1. CuCl₄ in P2₁/c: r2SCAN+rVV10 (remark: the magnetic order is undecided) magnetic moment per atom 0.20 Bohr magnetons per atom
2. Eu2YBe2Si4 in Cmmm: DFT (r2SCAN) ρ 5.11 g/cm3, cohesive energy 4.43 eV atom⁻¹, density of states at the Fermi level 0.62 per eV per atom
3. Nb2TeSeBr6 in P2: r2SCAN+D4 ΔE_f -0.95 eV atom⁻¹
4. VLiK₂Cl₆ in C2/m: r2SCAN+U+rVV10 site magnetic moment (max.) 1.74 μ_B, saturation magnetisation μ_0M_s 0.00 T, energy by which FM order is favored over the best competing order -1 meV per magnetic atom
5. AuThAs₂ in I4/mmm: DFT (r2SCAN) magnetic moment per atom 0.00 Bohr magnetons per atom
6. NbS₄ in C2/m: DD-r2SCANH with spin-orbit coupling DD-r²SCANH direct–fundamental gap difference E_g,dir − E_g 0.02 eV
7. V₂MnAgBaO₈ in Cm: r2SCAN+U theoretical VBM–CBM gap 1.97 eV
8. Ni₄TmB in P6/mmm: DFT-PBE (remark: 4f moments left out) magnetic moment per atom 0.00 Bohr magnetons per atom [experiment: Ni4TmB (phase not stated): saturation moment per atom = 0.75 μB (1.5 K, at 9 T)]
9. SnCuF₃ in R3m: DD-r2SCANH with spin-orbit coupling DD-r²SCANH direct–fundamental gap difference E_g,dir − E_g 0.37 eV
10. AuCs₃Se in P4/nmm: r2SCAN+rVV10 ΔE_f -0.90 eV atom⁻¹
11. Gd₂RbF₇ in C2/m: DFT-PBE ρ 4.78 g/cm3, energy relative to the most stable decomposition products 3 meV per atom, cohesive energy 5.45 eV atom⁻¹
12. Mn2I3F in C2: r2SCAN+U+rVV10 site magnetic moment (max.) 4.00 μ_B, saturation magnetisation μ_0M_s 0.00 T, energy by which FM order is favored over the best competing order -17 meV per magnetic atom
13. NbSBr in R3m: DFT (r2SCAN) r2SCAN high-frequency relative permittivity 10.09
14. Pd₃Ca₂Ge in R3̄m: DFT (r2SCAN) average volume per atom 18.7 A^3/atom
15. HfCuRbS₃ in Cmcm: DFT (r2SCAN) average volume per atom 22.4 A^3/atom
16. NiCu₄O₅ in C2/m: DFT (r2SCAN) ΔE_f -0.75 eV atom⁻¹
17. Ir₆HfSc in P4/mmm: DFT (r2SCAN) shear elastic modulus 143 GPa, Young modulus 366 GPa
18. Mo2RuB2 in P4/mbm: DFT (r2SCAN) magnetic moment per atom 0.00 Bohr magnetons per atom
19. HfNbGe in I4/mmm: DFT (r2SCAN) average volume per atom 18.2 A^3/atom
20. PdCs₂Se₄ in Ibam: r2SCAN+rVV10 ΔE_f -0.80 eV atom⁻¹
21. SbAsTe in Pc: r2SCAN+D4 average volume per atom 30.3 A^3/atom
22. HfLu₂O₅ in Cc: hybrid DFT (HSE06) theoretical VBM–CBM gap 6.18 eV
23. RuMnLiBr₆ in P312: r2SCAN+U+rVV10 ΔE_f -0.94 eV atom⁻¹
24. Al₆CeLi₃ in P6/mmm: DFT-PBE magnetic moment per atom 0.00 Bohr magnetons per atom